free pair of neutral potassium and niobium atoms, lowest state identified, atoms colliding head-on, vs. initial relative kinetic energy; scalar-relativistic LDA (remark: not checked against measurements); distance of closest approach (at 1000 eV): 0.560 Å; distance of closest approach (at 3000 eV): 0.3834 Å
alpha-aluminum(III) oxide, Fe substituting for Al (FeAl), spin-polarized, total moment 4 μB at charge state +1 and 5 μB at charge state 0, not the lowest-energy structure but a metastable one at charge state +1; HISS (remark: such barriers missed their lab check, and real ones can be far lower); classical capture barrier from the configuration-coordinate curves (hole capture at charge 0): 0.00 eV; Marcus capture barrier (hole capture at charge 0): 0.01 eV
gaseous WF5(NEt2)⁺, doublet, cation of: (diethylamido)pentafluorotungsten; ωB97X-D3(BJ) (remark: the ion is at best metastable); Hirshfeld charge on the W atom: 1.05 e; least positive Hirshfeld charge on one F atom: -0.11 e; most positive Hirshfeld charge on one F atom: -0.09 e; Hirshfeld charge on the diethylamido ligand: 0.51 e; Hirshfeld spin population on the W atom: 0.03; lowest Hirshfeld spin population on one F atom: -0.01
wurtzite Zn<sub>0.67</sub>Mg<sub>0.33</sub>O doped with Y (12.5% of cation sites), charge-compensated by cation vacancies (6.25% of cation sites), single-domain, fully relaxed Zn<sub>23</sub>Mg<sub>16</sub>Y<sub>6</sub>O<sub>48</sub> supercell, one special quasi-random structure; r2SCAN+rVV10; clamped-ion piezoelectric constant e33: -0.33 C/m²; internal-strain part of the piezoelectric constant e33: 1.91 C/m²; clamped-ion elastic constant C33: 255 GPa